DFT results

ZB gallium(III) arsenide, Ga-on-As antisite defect (GaAs), net charge -2 e by r²SCAN (remark: such values missed their lab check; one k-point can split like atoms by about 0.3 eV) => initial-state As 3d binding-energy shift from the perfect crystal (mean over 11 atoms 4.0 Å from the defect's centre) -0.54 eV
zinc blende aluminum arsenide (#216), aluminum–arsenic divacancy (VAl–VAs), net charge -2 e by r²SCAN (remark: such values missed their lab check) => initial-state As 3d binding-energy shift from the perfect crystal (mean over 3 atoms 2.9 Å from the defect's centre) -1.44 eV, initial-state As 3d binding-energy shift from the perfect crystal (mean over 6 atoms 4.1 Å from the defect's centre) -0.43 eV